Calculated properties

a 4-monolayer MoS₂ film in the AbA/BcB/CaC/AbA configuration (bottom-up stacking notation, uppercase anions) was studied in rev-vdW-DF2 with spin-orbit coupling (remark: not checked against measurements), where its calculated VBM–CBM gap equals 0.94 eV.

an antiparallel-stacked heterobilayer of SnSe₂ atop GaSe with the stacking sequence AbbA BaC (atomic planes listed from the bottom, A/B/C for anions, layers strained to share one in-plane unit cell) was studied in HSE06 on r²SCAN+rVV10 geometries (remark: not checked against measurements), where its calculated VBM–CBM gap equals 1.15 eV.

polar orthorhombic (Pca21) Hf0.5Zr0.5O2 with Ti on 6.25% of the cation sites ((001) film at -1% biaxial strain, one quasi-random Hf15Zr15Ti2O64 cell) was studied in GGA-PBEsol (remark: not checked against measurements), where its calculated VBM–CBM gap (counting any defect levels) equals 3.04 eV.

Al₀.₇₅Sc₀.₂₅N (wurtzite), Ga content 16.7% of cation sites (stress-free, single Al₂₈Sc₁₂Ga₈N₄₈ special quasirandom structure, collective polarization reversal through the hexagonal-BN-like intermediate) was studied in HSE06 on r²SCAN+rVV10 geometries, where its calculated VBM–CBM gap (at the transition state) equals 3.18 eV.

a single layer of NbOI₂-type NbOI₂ (optimized after seeding polar displacements) was studied in HSE06 on r²SCAN+rVV10 geometries (remark: not checked against measurements), where its calculated VBM–CBM gap equals 1.77 eV.

magnesium- and silicon-codoped wurtzite AlN, with 16.7% and 16.7% of cation sites occupied, respectively ((0001) film, +1% epitaxial strain, one Al₃₂Mg₈Si₈N₄₈ SQS supercell) was studied in HSE06 on r²SCAN+rVV10 geometries (remark: this method missed its lab check), where its calculated VBM–CBM gap (counting any defect levels) equals 4.22 eV.

Within r²SCAN+rVV10, the 180° domain wall parallel to (213̄0) in ZnS (wurtzite, P6_3mc) (array of kinks spaced 2.5 cells apart on an IDB*, wall moves as the kinks move, -2% equibiaxial strain in the (0001) plane) (remark: not checked against measurements; small changes of the gap are unreliable) is found to have a calculated VBM–CBM gap (of a single domain, on the supercell's k-mesh) of 2.77 eV, a calculated VBM–CBM gap (with the walls, on the supercell's k-mesh) of 2.82 eV, a valence-band edge shift with respect to the single domain of 0.00 eV and a ΔE_CBM (vs. single domain) of 0.05 eV.

Within LDA, polar orthorhombic HfO₂ with Te substituting for 3.12% of the cations (fully relaxed Hf₃₁TeO₆₄ supercell, one special quasi-random structure) (remark: not checked against measurements) is found to have a calculated VBM–CBM gap (counting any defect levels) of 3.51 eV.

Within HSE06 on r²SCAN+rVV10 geometries, antipolar orthorhombic (Pbca) ZrO₂ doped with 6.25 cat.% Ga, charge-compensated by oxygen vacancies on 1.56% of the O sites (fully relaxed Zr₃₀Ga₂O₆₃ supercell, one special quasi-random structure) (remark: not checked against measurements) is found to have a calculated VBM–CBM gap (counting any defect levels) of 5.20 eV.

Within HSE06 on r²SCAN+rVV10 geometries, GaN (wurtzite), Gd content 8.33% of cation sites ((0001) epitaxial film, 0% biaxial strain, alloy modeled by one Ga₄₄Gd₄N₄₈ SQS, polarization reversal of 48 formula units along the lowest path found without constraints) (remark: 4f levels left out) is found to have a calculated VBM–CBM gap (at the transition state) of 2.94 eV.

Within r²SCAN+rVV10, layered hexagonal (held flat) GaN with Mg on 4.17% of the cation sites and Ti on 4.17% of the cation sites (stress-free, one quasi-random Ga44Mg2Ti2N48 cell) (remark: the same calculation in HSE06 missed its lab check) is found to have a calculated VBM–CBM gap (counting any defect levels) of 1.99 eV.

Within GGA-PBEsol, perovskite SrTiO3 with 4 Ba for Sr in 8 formula units (one quasi-random cell, (001) film at -2% biaxial strain, space group P42mc) (remark: not checked against measurements; for one orientation of the dopants) is found to have a calculated VBM–CBM gap of 1.90 eV.

t-phase HfO₂ (space group P42/nmc) with 6.25 cation% Ti (ε_xx = ε_yy = -2% referred to the polar phase's (001) plane, this phase's own lowest-energy orientation, one SQS realization, Hf₃₀Ti₂O₆₄) was studied in HSE06 on r²SCAN+rVV10 geometries (remark: not checked against measurements; the tetragonal cell is distorted, and is tetragonal only on average), where its calculated VBM–CBM gap (counting any defect levels) equals 5.20 eV.

Within r²SCAN+rVV10, perovskite SrTiO₃:Y,F (1 Y_Ti + 1 F_O per 4 f.u.) (space group P1, fully optimized lattice, most stable atomic arrangement found) (remark: not checked against measurements) is found to have a calculated VBM–CBM gap of 2.67 eV.

single-layer GeS with the SnS-type structure (zigzag-direction strain of +2%, laterally clamped, geometry optimization from a polar state) was studied in HSE06 on r²SCAN+rVV10 geometries (remark: not checked against measurements), where its calculated VBM–CBM gap equals 2.48 eV.

the 8-formula-unit cell of α-PbO₂-phase TiO₂ containing 1 N and 1 F in place of O atoms (space group P1, fully optimized lattice, most stable atomic arrangement found) was studied in HSE06 on r²SCAN+rVV10 geometries (remark: not checked against measurements; the α-PbO2-type cell's phonons weren't tested), where its calculated VBM–CBM gap equals 3.57 eV.